SevenNet-0 (machine-learned potential) gives monoclinic HfPd2Si8WZr4 (Cm, No. 8) (remark: doubtful: it relaxed to a cell whose proportions differ from the given one's by over 8%) a θ_D from the mean sound velocity of 298.8 K.

DFT (PBEsol) predicts that hexagonal CaCdHP (P63mc, No. 186) has a θ_D from the mean sound velocity of 375.7 K.

PET-MAD-S 1.6 (machine-learned potential) predicts that MgY2Cd4 (C2/m) has a θ_D from the mean sound velocity of 223.3 K.

DFT (r2SCAN) gives Pd5S (P-1) a θ_D from the mean sound velocity of 254.7 K.

DFT (PBEsol) gives monoclinic MoNbP3Ta (Cm, No. 8) a θ_D from the mean sound velocity of 531.6 K.

DFT (PBEsol) gives La3Al4Ge2 (C2/m) a θ_D from the mean sound velocity of 372.6 K.

MACE-MPA-0 (machine-learned potential) gives Fe3Co6NiPd5 (Cm) a θ_D from the mean sound velocity of 387.1 K.

DFT (PBEsol) gives Ti2MoGe2Si4 (C222) a θ_D from the mean sound velocity of 647.3 K.

DFT (PBEsol) gives orthorhombic CV3 (Pnma, No. 62) a θ_D from the mean sound velocity of 566.4 K.

DFT (PBEsol) gives monoclinic MgO5TiZr (C2/m, No. 12) a θ_D from the mean sound velocity of 559.0 K.

DFT (PBEsol) predicts that orthorhombic Rh5Sn (Cmmm, No. 65) has a θ_D from the mean sound velocity of 408.7 K.

hybrid DFT (HSE06) gives orthorhombic Mg3NiO4 (Cmmm, No. 65) a θ_D from the mean sound velocity of 843.1 K.